DFT results

## ordered ScP$_{0.2}$As$_{0.8}$ [Immm, orthorhombic]
GGA-PBEsol results
density of states N(E) averaged over approximately E$_F$ ± 0.2 eV: 0.141 states/eV per atom

## HfNbLiCuSn4 [Pmm2]
r2SCAN-L results
density of states N(E) averaged over approximately E$_F$ ± 0.2 eV: 0.251 states/eV per atom

## Pt2PdFe3 [P3m1]
r2SCAN meta-GGA results
density of states N(E) averaged over approximately E$_F$ ± 0.2 eV: 0.759 states/eV per atom
spin polarization ratio near the Fermi energy: -57.51 %
modulus of rigidity (Hill average): 47.60 GPa
Hill-averaged Young's modulus: 132.4 GPa
second-order elastic constant C$_{11}$: 303.7 GPa
second-order elastic constant C$_{12}$: 168.8 GPa

## CuTa [P2$_1$/m, monoclinic]
HSE06 hybrid DFT results
density of states N(E) averaged over approximately E$_F$ ± 0.2 eV: 0.532 states/eV per atom
mean carrier speed at the Fermi energy: 4.346 10⁵ m/s

## Re$_3$S$_2$Se$_2$Te$_2$ [P3m1, trigonal]
rev-vdW-DF2 results
density of states N(E) averaged over approximately E$_F$ ± 0.2 eV: 0.953 states/eV per atom

## AgAuTi [I4mm, tetragonal], with the lattice vectors of ScAuAg
r2SCAN meta-GGA results
density of states N(E) averaged over approximately E$_F$ ± 0.2 eV: 0.560 states/eV per atom
mean carrier speed at the Fermi energy: 3.275 10⁵ m/s
spin polarization ratio near the Fermi energy: 37.77 %
second-order elastic constant C$_{11}$: 89.62 GPa
second-order elastic constant C$_{12}$: 97.79 GPa
second-order elastic constant C$_{13}$: 58.88 GPa

## TaTi$_4$C$_5$ [I4/m, tetragonal]
r2SCAN meta-GGA results
density of states N(E) averaged over approximately E$_F$ ± 0.2 eV: 0.199 states/eV per atom

## Heusler SnNi$_2$Hf
DFT-LDA results
density of states N(E) averaged over approximately E$_F$ ± 0.2 eV: 0.507 states/eV per atom
mean carrier speed at the Fermi energy: 4.085 10⁵ m/s
modulus of rigidity (Hill average): 56.80 GPa
Hill-averaged Young's modulus: 154.6 GPa
second-order elastic constant C$_{11}$: 226.2 GPa
second-order elastic constant C$_{12}$: 164.8 GPa

## Au$_5$CrAs [P4/mmm, tetragonal]
r2SCAN meta-GGA results
remark: not the ground state
density of states N(E) averaged over approximately E$_F$ ± 0.2 eV: 0.434 states/eV per atom
spin polarization ratio near the Fermi energy: 12.41 %
maximum site-projected spin moment: 3.598 μB

## NiPdFe [C2/m, monoclinic]
AM05+SOC results
density of states N(E) averaged over approximately E$_F$ ± 0.2 eV: 0.784 states/eV per atom
maximum site-projected spin moment: 2.886 μB
highest atom-resolved orbital moment m$_L$ in absolute value: 0.059 μB

## Cr3Os [Pm-3n]
DFT-LDA results
remark: doubtful: the average over energy may be far from the value at the Fermi level itself, and can even change the other way
density of states N(E) averaged over approximately E$_F$ ± 0.2 eV: 1.352 states/eV per atom

## BeCd$_3$S$_3$Se [P4/mmm, tetragonal]
GGA-PBEsol results
density of states N(E) averaged over approximately E$_F$ ± 0.2 eV: 0.136 states/eV per atom
modulus of rigidity (Hill average): 40.72 GPa
Hill-averaged Young's modulus: 105.5 GPa
second-order elastic constant C$_{11}$: 142.2 GPa
second-order elastic constant C$_{12}$: 54.90 GPa
second-order elastic constant C$_{13}$: 56.42 GPa

## Co$_8$Fe [I4/mmm, tetragonal], -2% strain applied along the [110] axis
r2SCAN meta-GGA results
density of states N(E) averaged over approximately E$_F$ ± 0.2 eV: 0.679 states/eV per atom
spin polarization ratio near the Fermi energy: -63.00 %
maximum site-projected spin moment: 2.862 μB

## Pt3Al [Pm-3m], +2% biaxial strain in the (111) plane
GGA-PBEsol results
density of states N(E) averaged over approximately E$_F$ ± 0.2 eV: 0.670 states/eV per atom
mean carrier speed at the Fermi energy: 3.843 10⁵ m/s
E$_{strained}$ − E$_{unstrained}$: 14.44 meV/atom
direction-averaged in-plane stress σ$_{ip}$ (positive for tension): 7.947 GPa

## hexagonal GST-225, sheared by +4.5% between the [1$\bar{1}$00] and [0001] axes
rev-vdW-DF2 results
remark: doubtful: the k-mesh, or the interpolation on it, may be too coarse
density of states N(E) averaged over approximately E$_F$ ± 0.2 eV: 0.125 states/eV per atom

## SnCd$_4$STe$_4$ [R$\bar{3}$m, rhombohedral], with the lattice vectors of Pb$_4$SnSTe$_4$
r2SCAN-L results
density of states N(E) averaged over approximately E$_F$ ± 0.2 eV: 0.175 states/eV per atom

## Pt$_2$SnS$_2$Se$_4$ [P3m1, trigonal]
rev-vdW-DF2 results
density of states N(E) averaged over approximately E$_F$ ± 0.2 eV: 0.140 states/eV per atom

## hafnium(IV) telluride [P$\bar{3}$m1, trigonal]
r2SCAN meta-GGA results
density of states N(E) averaged over approximately E$_F$ ± 0.2 eV: 0.135 states/eV per atom

## MnCs$_2$F$_2$I$_4$ [I4/mmm, tetragonal]
GGA-PBEsol results
density of states N(E) averaged over approximately E$_F$ ± 0.2 eV: 0.168 states/eV per atom
spin polarization ratio near the Fermi energy: 28.04 %
maximum site-projected spin moment: 3.039 μB

## SnCuAg$_2$S$_4$ [I$\bar{4}$2m, tetragonal]
GGA-PBEsol results
density of states N(E) averaged over approximately E$_F$ ± 0.2 eV: 0.562 states/eV per atom

## In$_3$Ni$_2$Co$_2$Hf [P$\bar{4}$m2, tetragonal]
r2SCAN meta-GGA results
density of states N(E) averaged over approximately E$_F$ ± 0.2 eV: 0.213 states/eV per atom
spin polarization ratio near the Fermi energy: 22.08 %
maximum site-projected spin moment: 1.465 μB

## Ru$_2$ScSb$_2$ [I4/mmm, tetragonal]
r2SCAN meta-GGA results
density of states N(E) averaged over approximately E$_F$ ± 0.2 eV: 0.488 states/eV per atom

## InAg$_4$Sc$_5$ [P4/mmm, tetragonal], biaxially strained by +2.25% in the (001) plane
HSE06 hybrid DFT results
density of states N(E) averaged over approximately E$_F$ ± 0.2 eV: 0.537 states/eV per atom

## NiPtRhCo [Pmmm, orthorhombic]
r2SCAN meta-GGA results
density of states N(E) averaged over approximately E$_F$ ± 0.2 eV: 0.713 states/eV per atom
mean carrier speed at the Fermi energy: 4.608 10⁵ m/s
spin polarization ratio near the Fermi energy: -53.64 %
maximum site-projected spin moment: 2.265 μB